Compound & Symmetry & Functional & Result \\
\hline
C13H13NO5 & Pc, No. 7 & r²SCAN+rVV10 & enthalpy of formation -0.38 eV per atom \\
Sr4AlSb4 (strontium aluminum antimonide) & P42/nmc, No. 137 & r²SCAN+rVV10 & average volume per atom 34.7 A^3/atom \\
In2Ca3Ge3O12 & Ia-3d, No. 230 & r2SCAN & enthalpy of formation -2.42 eV per atom \\
CrVO3 (chromium vanadium oxide) & P1, No. 1 & r²SCAN+U & average electron effective mass 4.80 m0 \\
Rb3Ba2USe6 (rubidium barium uranium selenide) & C2/m, No. 12 & HSE06 & calculated smallest direct gap 2.24 eV \\
Zr-Cr compound ZrCr2 & Cmcm, No. 63 & r2SCAN & optical reflectivity R at 450 nm 52 %; optical reflectivity R at 550 nm 58 %; optical reflectivity R at 633 nm 55 %; optical reflectivity R at 650 nm 55 % \\
Na4VS4 (sodium vanadium sulfide) & I-42m, No. 121 & r²SCAN+rVV10 & magnetic moment 0.00 μB per atom \\
Ni-Ag-Zn compound Ni3AgZn4 & R-3m, No. 166 & r2SCAN & interband part of Im ε(ω) at a photon energy of 0.5 eV 41; interband part of Im ε(ω) at a photon energy of 0.75 eV 12; interband part of Im ε(ω) at a photon energy of 1 eV 11; interband part of Im ε(ω) at a photon energy of 1.25 eV 13; interband part of Im ε(ω) at a photon energy of 1.5 eV 13; interband part of Im ε(ω) at a photon energy of 2 eV 9.3 \\